Simulation summary

Formula & System & Method & Remark & Result \\
\hline
gaseous Sn(nBu)Cl2 & name: butyldichlorotin & G0W0@ωB97X-D3(BJ)//ωB97X-D3(BJ) & not checked against measurements & negative of the energy of occupied level 1 relative to vacuum, counted from the highest, degenerate levels grouped 8.7 eV; negative of the energy of occupied level 2 relative to vacuum, counted from the highest, degenerate levels grouped 10.5 eV; negative of the energy of occupied level 3 relative to vacuum, counted from the highest, degenerate levels grouped 11.0 eV; negative of the energy of occupied level 4 relative to vacuum, counted from the highest, degenerate levels grouped 11.3 eV; negative of the energy of occupied level 5 relative to vacuum, counted from the highest, degenerate levels grouped 11.6 eV; negative of the energy of occupied level 6 relative to vacuum, counted from the highest, degenerate levels grouped 11.9 eV \\
gaseous Au(CO) & name: carbonylgold & G0W0@ωB97X-D3(BJ)//ωB97X-D3(BJ) & not checked against measurements & negative of the energy of occupied level 1 relative to vacuum, counted from the highest, degenerate levels grouped 7.7 eV; negative of the energy of occupied level 2 relative to vacuum, counted from the highest, degenerate levels grouped 10.4 eV; negative of the energy of occupied level 3 relative to vacuum, counted from the highest, degenerate levels grouped 10.8 eV; negative of the energy of occupied level 4 relative to vacuum, counted from the highest, degenerate levels grouped 11.3 eV; negative of the energy of occupied level 5 relative to vacuum, counted from the highest, degenerate levels grouped 11.4 eV; negative of the energy of occupied level 6 relative to vacuum, counted from the highest, degenerate levels grouped 11.7 eV \\
gaseous HfMeF & name: fluoro(methyl)hafnium & G0W0@ωB97X-D3(BJ)//ωB97X-D3(BJ) & not checked against measurements; the spin-orbit correction may lower a closed shell slightly too much & negative of the energy of occupied level 1 relative to vacuum, counted from the highest, degenerate levels grouped 7.0 eV; negative of the energy of occupied level 2 relative to vacuum, counted from the highest, degenerate levels grouped 10.6 eV; negative of the energy of occupied level 3 relative to vacuum, counted from the highest, degenerate levels grouped 14.2 eV; negative of the energy of occupied level 4 relative to vacuum, counted from the highest, degenerate levels grouped 14.2 eV; negative of the energy of occupied level 5 relative to vacuum, counted from the highest, degenerate levels grouped 14.9 eV; negative of the energy of occupied level 6 relative to vacuum, counted from the highest, degenerate levels grouped 15.5 eV \\
gaseous TiCl2Br2 & name: dibromodichlorotitanium & G0W0@ωB97X-D3(BJ)//ωB97X-D3(BJ) & not checked against measurements & negative of the energy of occupied level 1 relative to vacuum, counted from the highest, degenerate levels grouped 11.1 eV; negative of the energy of occupied level 2 relative to vacuum, counted from the highest, degenerate levels grouped 11.4 eV; negative of the energy of occupied level 3 relative to vacuum, counted from the highest, degenerate levels grouped 12.1 eV; negative of the energy of occupied level 4 relative to vacuum, counted from the highest, degenerate levels grouped 12.4 eV; negative of the energy of occupied level 5 relative to vacuum, counted from the highest, degenerate levels grouped 12.6 eV; negative of the energy of occupied level 6 relative to vacuum, counted from the highest, degenerate levels grouped 12.8 eV \\
gaseous Mo(EtCp) & name: (ethylcyclopentadienyl)molybdenum & G0W0@ωB97X-D3(BJ)//ωB97X-D3(BJ) & not checked against measurements & negative of the energy of occupied level 1 relative to vacuum, counted from the highest, degenerate levels grouped 6.0 eV; negative of the energy of occupied level 2 relative to vacuum, counted from the highest, degenerate levels grouped 6.1 eV; negative of the energy of occupied level 3 relative to vacuum, counted from the highest, degenerate levels grouped 7.7 eV; negative of the energy of occupied level 4 relative to vacuum, counted from the highest, degenerate levels grouped 7.9 eV; negative of the energy of occupied level 5 relative to vacuum, counted from the highest, degenerate levels grouped 8.4 eV; negative of the energy of occupied level 6 relative to vacuum, counted from the highest, degenerate levels grouped 8.6 eV \\
gaseous GaMe2(NCO) & name: (isocyanato)dimethylgallium & G0W0@ωB97X-D3(BJ)//ωB97X-D3(BJ) & - & negative of the energy of occupied level 1 relative to vacuum, counted from the highest, degenerate levels grouped 10.2 eV \\
gaseous Ge(NH2)3 & name: triamidogermanium & G0W0@ωB97X-D3(BJ)//ωB97X-D3(BJ) & not checked against measurements & negative of the energy of occupied level 1 relative to vacuum, counted from the highest, degenerate levels grouped 7.5 eV; negative of the energy of occupied level 2 relative to vacuum, counted from the highest, degenerate levels grouped 9.7 eV; negative of the energy of occupied level 3 relative to vacuum, counted from the highest, degenerate levels grouped 10.2 eV; negative of the energy of occupied level 4 relative to vacuum, counted from the highest, degenerate levels grouped 10.5 eV; negative of the energy of occupied level 5 relative to vacuum, counted from the highest, degenerate levels grouped 11.2 eV; negative of the energy of occupied level 6 relative to vacuum, counted from the highest, degenerate levels grouped 13.2 eV \\
gaseous Ir(CO)4 & name: tetracarbonyliridium & G0W0@ωB97X-D3(BJ)//ωB97X-D3(BJ) & not checked against measurements & negative of the energy of occupied level 1 relative to vacuum, counted from the highest, degenerate levels grouped 7.1 eV; negative of the energy of occupied level 2 relative to vacuum, counted from the highest, degenerate levels grouped 9.3 eV; negative of the energy of occupied level 3 relative to vacuum, counted from the highest, degenerate levels grouped 9.7 eV; negative of the energy of occupied level 4 relative to vacuum, counted from the highest, degenerate levels grouped 9.9 eV; negative of the energy of occupied level 5 relative to vacuum, counted from the highest, degenerate levels grouped 11.4 eV; negative of the energy of occupied level 6 relative to vacuum, counted from the highest, degenerate levels grouped 15.3 eV \\
gaseous SrF2 & name: strontium difluoride & G0W0@ωB97X-D3(BJ)//ωB97X-D3(BJ) & - & negative of the energy of occupied level 1 relative to vacuum, counted from the highest, degenerate levels grouped 11.8 eV \\
gaseous HfCp2(NH2) & name: amidobis(cyclopentadienyl)hafnium & G0W0@ωB97X-D3(BJ)//ωB97X-D3(BJ) & not checked against measurements & negative of the energy of occupied level 1 relative to vacuum, counted from the highest, degenerate levels grouped 5.2 eV; negative of the energy of occupied level 2 relative to vacuum, counted from the highest, degenerate levels grouped 8.7 eV; negative of the energy of occupied level 3 relative to vacuum, counted from the highest, degenerate levels grouped 8.8 eV; negative of the energy of occupied level 4 relative to vacuum, counted from the highest, degenerate levels grouped 9.0 eV; negative of the energy of occupied level 5 relative to vacuum, counted from the highest, degenerate levels grouped 9.2 eV; negative of the energy of occupied level 6 relative to vacuum, counted from the highest, degenerate levels grouped 11.8 eV \\
gaseous BH2(NHtBu) & name: (tert-butylamino)borane & G0W0@ωB97X-D3(BJ)//ωB97X-D3(BJ) & - & negative of the energy of occupied level 1 relative to vacuum, counted from the highest, degenerate levels grouped 10.1 eV; negative of the energy of occupied level 2 relative to vacuum, counted from the highest, degenerate levels grouped 11.6 eV; negative of the energy of occupied level 3 relative to vacuum, counted from the highest, degenerate levels grouped 12.0 eV; negative of the energy of occupied level 4 relative to vacuum, counted from the highest, degenerate levels grouped 12.5 eV; negative of the energy of occupied level 5 relative to vacuum, counted from the highest, degenerate levels grouped 13.1 eV; negative of the energy of occupied level 6 relative to vacuum, counted from the highest, degenerate levels grouped 13.4 eV \\
gaseous YH & name: yttrium monohydride & G0W0@ωB97X-D3(BJ)//ωB97X-D3(BJ) & not checked against measurements & negative of the energy of occupied level 1 relative to vacuum, counted from the highest, degenerate levels grouped 6.2 eV; negative of the energy of occupied level 2 relative to vacuum, counted from the highest, degenerate levels grouped 10.0 eV; negative of the energy of occupied level 3 relative to vacuum, counted from the highest, degenerate levels grouped 33.8 eV \\